First-principles data

Task: estimate the r2SCAN result for TaNS (R-3m).
Answer: high-frequency dielectric constant 9.71, min. optical phonon freq. (Γ point) 94 cm^-1, maximum zone-center phonon frequency with LO-TO splitting 639 cm^-1 and mean wavenumber of the polar vibrational modes 256 cm^-1

Q: What does r²SCAN+rVV10 give for Cl₂NbS₂ (C2/m)?
A: The Debye-averaged speed of sound is 2.27 km s⁻¹, the fastest elastic wave speed in any crystal direction is 5.87 km s⁻¹, the lowest elastic wave velocity along any direction is 1.41 km s⁻¹, the acoustic impedance Z (polycrystal) is 13.9 MRayl and the minimum lattice thermal conductivity at 300 K (Cahill model) is 0.58 W m⁻¹ K⁻¹.

Task: estimate the r²SCAN, of the electrons alone, at long wavelengths result for MgP₄ (P2₁/c).
Answer: birefringence δ 0.347 and refr. index 3.040

Task: estimate the HSE06 result for F₃LiRa (Pm3̄m).
Answer: computed band gap 9.09 eV

Q: What does r²SCAN+rVV10 give for KNO₂W (Pmc2₁)?
A: The net magnetic moment μ is 0.00 Bohr magnetons per atom.

Task: estimate the r2SCAN result for PSiSn (P3̄m1) (wavelength: 633, thickness: 10).
Answer: minimum plasma energy over polarizations 0.95 eV, reflectance (633 nm) 60 %, −ε′/ε″ (633 nm) 0.36, CIELAB L* 80, red–green coordinate a* 0.00 and b* value 2

Q: What does r2SCAN give for Ca3Ir2PtSn3 (P-62m)?
A: The formation energy is -0.69 eV atom⁻¹.

Task: estimate the r2SCAN result for B₄TaY (P6/mmm).
Answer: mean atomic volume 10.3 Å³ per atom

Q: What does r2SCAN give for Mg₂PRh (Fm3̄m)?
A: The mean atomic volume is 15.5 Å³ per atom.

Task: estimate the PBE result for Hf₂LiN₃ (Cmcm).
Answer: theoretical density 8.33 g/cm^3 and atomisation energy per atom 6.52 eV atom⁻¹

Q: What does r2SCAN give for C₂K₂MgO₆ (R3̄m)?
A: The mean atomic volume is 12.0 Å³ per atom.

Q: What does r2SCAN give for HfZr2I2Br4 (Cm)?
A: The largest principal effective mass of holes is 18.2 m_0, the vertical energy spacing from the valence band edge to the next band below is 0.03 eV, the minimum energy separation to the next conduction band for states near the CBM is 0.09 eV, the smallest energy separation to the next band among states near the valence band maximum is 0.00 eV, the r2SCAN mean effective mass m* of the heavier carrier type is 0.68 m_0 and the contrast in directionality between electrons and holes from r²SCAN is 17.2.